Q: What does r²SCAN+SOC give for a selenium substitutional on antimony (site 1 of 3) in Ga7As4Sb3 (space group P1, no. 1) (site fraction 1/6) (remark: doubtful: it includes the strain energy of another functional's geometry)?
A: The substitution energy is -0.1 eV.

Task: estimate the DFT (r2SCAN) result for a platinum substitutional on palladium (next to 2 Pd, 6 Ru and 4 Ta) in Pd3Ru3Ta2 (space group Pmmm, no. 47) (site fraction 1/12).
Answer: substitution energy -0.8 eV

Q: What does hybrid DFT (HSE06) give for a hafnium substitutional on indium (6-fold site) in In3Pt2 (space group P-3m1, no. 164) (site fraction 1/18) (remark: doubtful: it includes the strain energy of another functional's geometry)?
A: The substitution energy is -0.7 eV.

Q: What does TM give for B substituting for C in Mg2Sc6C (space group Fm-3m) (1 in 4) (remark: doubtful: it includes the strain energy of another functional's geometry)?
A: The substitution energy is 1.2 eV.

Task: estimate the MS1 result for an arsenic substitutional on selenium in Zn2OSe (space group I-42d, no. 122) (site fraction 1/8) (remark: doubtful: it includes the strain energy of another functional's geometry).
Answer: substitution energy 2.1 eV

Task: estimate the r²SCAN+D3(BJ) result for a gold substitutional on selenium (site 2 of 2) in epsilon-GaSe (site fraction 1/16) (remark: doubtful).
Answer: substitution energy 2.6 eV

Q: What does DFT (r2SCAN) give for a palladium substitutional on gold (7-fold site) in Sn2Au3Sb2 (space group C2/m, no. 12) (site fraction 1/12)?
A: The substitution energy is -0.7 eV.

Q: What does DFT (r2SCAN) give for an iron substitutional on zirconium in polar orthorhombic ZrO2 (site fraction 1/8)?
A: The substitution energy is 8.2 eV.

Q: What does rVV10 give for an iodine substitutional on selenium (site 6 of 6) in Hf4SSe6Te (space group P3m1, no. 156) (site fraction 1/24)?
A: The substitution energy is 0.3 eV.

Q: What does DFT (PBEsol) give for a chlorine substitutional on sulfur (site 2 of 4) in SrB2S4 (space group Cc, no. 9) (site fraction 1/24)?
A: The substitution energy is 1.4 eV.

Task: estimate the SevenNet-l3i5 (machine-learned potential) result for a platinum substitutional on silver in AgBa5 (space group P4/mmm, no. 123) (site fraction 1/4) (remark: doubtful: it relaxed to a cell whose proportions differ from the given one's by over 8%).
Answer: substitution energy -1.1 eV

Task: estimate the hybrid DFT (HSE06) result for a molybdenum substitutional on chromium in C15 Cr2Ta (site fraction 1/16).
Answer: substitution energy -0.7 eV